Compound	Space group	Case	Theory	Result	experiment
cubic MgNi2Zr	Fm-3m	applied [001]–[110] shear of +0.75%	EV93	electronic density of states near the Fermi level (within about 0.2 eV) 0.745 states/eV per atom; Fermi-surface average of v_F 4.416 10⁵ m/s	-
cassiterite (O2Sn)	-	ε_[001] = +2.4%, uniaxial	PET-OMAD-S (machine-learned potential)	energy relative to the unstrained structure 5.999 meV per atom; axial stress under uniaxial loading (tensile positive) 6.563 GPa	-
tetragonal CdO	I4/m	ε_[100] = +2.4%, uniaxial	HSE06	theoretical band gap 1.57 eV	unstrained CdO (Fm-3m): optical gap = 2.3 eV (direct)
tetragonal GaInZr2	P4/mmm	-	PBEsol	electronic density of states near the Fermi level (within about 0.2 eV) 0.676 states/eV per atom; Fermi-surface average of v_F 4.169 10⁵ m/s; VRH shear modulus G 54.20 GPa; isotropic Young's modulus in the Voigt–Reuss–Hill (VRH) scheme 139.7 GPa; C11 178.3 GPa; C12 73.44 GPa	-